Within r²SCAN+rVV10 on rescaled r²SCAN geometries, one chlorine atom captured by a single vacancy in Pt in Fm-3m (Cl coordinated by 9 Pt, vacancy formation energy included, Cl from HCl releasing H<sub>2</sub>) (remark: not checked against measurements; run without spin, though r2SCAN would give the crystal moments) is found to have an E<sub>sol</sub> (no ZPE) of 3.47 eV and a dissolution energy with r2SCAN zero-point correction of 3.46 eV. Within DD-PBE0 on r²SCAN geometries, an Rh atom inserted into amorphous InGaZnO<sub>4</sub> (total charge +3, E<sub>F</sub> halfway between the band edges, sample mean over cells with the metal at each cell's lowest-energy site) (remark: not checked against measurements; a learned potential made the glass) is found to have an E<sub>sol</sub> vs. isolated Rh atom of -5.96 eV.